Computed values

amorphous InGaZnO4, O atom (bonded to 1 In and 3 Zn; 3.22 Å from the defect) at interstitial H (charge +1; as a hydroxyl; nearest metals Ga at 2.5 Å, Zn at 2.5 Å, Zn at 2.7 Å, Ga at 2.7 Å and Ga at 2.8 Å) by HSE06 on r2SCAN geometries (remark: such values missed their lab check; a learned potential made the glass; includes a lasting rearrangement of the glass) => quadrupole coupling C_Q of ¹⁷O -2.82 MHz